First-principles data

[HSE06] baddeleyite (zirconia), lead replacing zirconium (Pb_Zr), charge -1, spin 1/2, about C1 symmetry, nucleus: Pb with 7 O at 2.17 to 2.48 Å, part of the defect and with the most spin (remark: this charge is never the stable one; the isotropic part lacks core polarization): Fermi-contact hyperfine coupling of ²⁰⁷Pb = 42928 MHz, b for ²⁰⁷Pb (A∥ = a + 2b) = 22.8 MHz